the reaction Mo((CH3)3CN)2* + O* → Mo(CH3C(CH2)(CH3)N)((CH3)3CN)* + OH* on Mo(321) was studied in optB88-vdW//rev-vdW-DF2 (remark: the same calculation in rev-vdW-DF2 missed its lab check), where its activation barrier from the separately adsorbed reactants equals 1.23 eV.

An O atom (bonded to 3 Ga; 3.24 Å from the defect) at interstitial H (charge +1; as a hydroxyl; nearest metals Ga at 2.3 Å, Ga at 2.4 Å, Ga at 2.4 Å, Ga at 2.8 Å and Ga at 3.0 Å) in amorphous form of Ga2O3 was studied in DFT (r2SCAN) (remark: not checked against measurements; a learned potential made the glass; without the cell's charged background, about 0.2 eV higher per unit of positive charge; with the core hole its sign may differ), where its initial-state O 1s binding-energy shift (relative to its element's mean in the defect-free film) equals 0.38 eV and its initial-state O 1s binding-energy shift (relative to the same atom without the defect) equals 0.13 eV.

Within optB88-vdW//r²SCAN+rVV10, the reaction Zr(NMe2)4 → Zr(NMe2)3* + NMe2* (Zr(NMe2)4 = tetrakis(dimethylamido)zirconium) at a full inhibitor layer of acetic acid (bound by AcOH → C2H3O2* + ½ H2; 6.7 per nm²), less one molecule per cell, on clean Cu(111) (1.48 nm² surface unit cell) (remark: not checked against measurements; a higher saddle may lie on the way; the inhibitors move aside, over an unknown barrier; the top may be a constrained point on the way into the layer) is found to have a transition-state energy (relative to the separated reactants) of -0.83 eV, an activation barrier (from the adsorbed state) of 0.17 eV and a shift of the transition-state energy by the inhibitor (inhibited less uninhibited surface, each at its best site) of 0.25 eV.

The reaction HfCl4 → HfCl3* + Cl* at a full inhibitor layer of trimethoxy(phenyl)silane (bound by SiPh(OMe)3 + H* → SiC8H11O2* + CH4O; 2.5 per nm²) on amorphous HfO2 surface with an OH density of 6.7 nm⁻² (in-plane cell area 1.19 nm², pressure of the gas 10 Pa) was studied in transition-state theory on ωB97M-V//r²SCAN+rVV10 (remark: not checked against measurements; an unconfirmed saddle; one patch of a glass that a learned potential made; with estimated vibrations), where its log10 of the rate constant of the reaction from the adsorbed state in s⁻¹ (250 °C) equals -6.0.

The etch step (*Si)2(*SiBr)SiBr + H(g) → Si-H-Si, with the radical bridging the two atoms whose bond has parted (H• breaking the Si-Si dimer bond) on Si(100)-(2×1):Br with one Br on each dimer atom (surface unit cell of 1.18 nm²) was studied in RPBE//r²SCAN+rVV10 (remark: not checked against measurements; the product isn't quite the equation's), where its reaction energy (from the separated reactants to the product, at the best site found) equals -0.93 eV.

Within transition-state theory on rev-vdW-DF2//r²SCAN+rVV10, the reaction Ru(tmm)(CO)3 → C7H5O3Ru* + H* (by C-H scission; Ru(tmm)(CO)3 = tricarbonyl(trimethylenemethane)ruthenium) at a full inhibitor layer of 1-hexyne (bound by BuCCH → C6H9* + ½ H2; 6.3 per nm²), less one molecule per cell, on clean Ru(0001) (in-plane cell area 1.57 nm², pressure of the gas 10 Pa) (remark: not checked against measurements; with estimated vibrations) is found to have a Arrhenius activation energy of the reaction from the adsorbed state (250 °C) of 2.72 eV, a log10 of the rate constant of the reaction from the adsorbed state in s⁻¹ (250 °C) of -13.8, a log10 of the reverse rate constant in s⁻¹ (250 °C) of 10.6 and a log10 of the reaction probability per collision (250 °C) of -28.9.

Within hybrid DFT (HSE06), near-interface oxygen vacancy in a-HfO2/a-InGa3Zn2O8 (6.3 Å into the amorphous InGa3Zn2O8 from interface 2, total charge +2, reaction: H in the O vacancy + H on a nearby anion → the vacancy + H2) (remark: one path at one site in one model; an end point may not be fully relaxed; may include a change elsewhere in the stack; not checked against measurements) is found to have a forward barrier of 2.38 eV, a reverse barrier of 0.23 eV and a reaction energy (final less initial state) of 2.15 eV.

Within BEEF-vdW on rescaled rev-vdW-DF2 geometries, atomic F on the Al-terminated γ-TiAl(110) surface (indices of the four-atom cell, 1.5 F atoms/nm², most stable site) (remark: the same calculation in rev-vdW-DF2 missed its lab check on pure metals) is found to have an adsorption energy (F taken from gaseous HF minus ½ H2, negative if exothermic) of -1.56 eV.

Within DFT (r2SCAN), hcp Ru0.917Mo0.083 random alloy with an I2 stacking fault on (0001) (no solute redistribution) (remark: this method missed its lab check) is found to have a fault energy of 629 mJ/m².

Within r²SCAN + Landauer transport, the Σ75 (7-51)[11-2] symmetric tilt grain boundary in rock-salt TiN (remark: this method missed its lab check on pure metals' clean boundaries; may not be converged) is found to have a specific resistance of 0.798 fΩ m², a mean electron reflection probability of 50.1 % and a Landauer conductance per area of 0.6280 ×10¹⁵ S/m².

the product complex of the gas-phase abstraction Ni(tmeda)Cl2 + OH → Ni(CH3N(CH3)CH2CHN(CH3)CH3)Cl2 + H2O (doublet; tmeda: tetramethylethylenediamine) was studied in PW6B95-D3(BJ)//ωB97X-D3(BJ) (ωB97X-V for some structures) (remark: not checked against measurements; spin-contaminated), where its enthalpy at 298 K relative to the separated reactants equals -180.9 kJ/mol.

the reaction CH3N(C)CH* → CH3NC* + CH* on Ni(111) was studied in harmonic transition-state theory on RPBE//rev-vdW-DF2, where its log10 of the forward rate constant in s⁻¹ (200 °C) equals 8.8, its log10 of the forward rate constant in s⁻¹ (300 °C) equals 9.5, its log10 of the forward rate constant in s⁻¹ (400 °C) equals 10.1 and its log10 of the backward rate constant in s⁻¹ (300 °C, per site at unit coverages) equals -1.7.